Computed values

1. Y6Rh2N (P21/c): r2SCAN meta-GGA mean Bader basin volume (Y) 19.0 Å³, mean Bader basin volume (Rh) 39.0 Å³, mean Bader basin volume (N) 16.1 Å³
2. orthorhombic Y3Au2In2 (Cmmm, #65): r2SCAN meta-GGA mean Bader basin volume (Y) 17.3 Å³, mean Bader basin volume (Au) 26.1 Å³, mean Bader basin volume (In) 33.2 Å³
3. monoclinic RaCo2(PO4)2·H2O (C2, #5): r²SCAN+U mean Bader basin volume (Ra) 28.4 Å³, mean Bader basin volume (Co) 10.0 Å³, mean Bader basin volume (H) 1.9 Å³, mean Bader basin volume (P) 2.8 Å³, mean Bader basin volume (O) 15.1 Å³
4. FeCl3F4 (P-1): r²SCAN+U+rVV10 mean Bader basin volume (Fe) 7.3 Å³, mean Bader basin volume (Cl) 23.4 Å³, mean Bader basin volume (F) 14.8 Å³
5. monoclinic CsPdTc2O8 (C2/m, #12): r2SCAN meta-GGA mean Bader basin volume (Cs) 36.3 Å³, mean Bader basin volume (Pd) 15.7 Å³, mean Bader basin volume (Tc) 11.7 Å³, mean Bader basin volume (O) 17.3 Å³
6. palladinite (palladium oxide): r2SCAN meta-GGA mean Bader basin volume (Pd) 15.3 Å³, mean Bader basin volume (O) 9.7 Å³
7. hexagonal CaPd5 (P6/mmm, #191): r2SCAN meta-GGA mean Bader basin volume (Ca) 13.8 Å³, mean Bader basin volume (Pd) 18.7 Å³
8. monoclinic Y4RuRh (C2/c, #15): r2SCAN meta-GGA mean Bader basin volume (Y) 20.2 Å³, mean Bader basin volume (Ru) 31.5 Å³, mean Bader basin volume (Rh) 38.9 Å³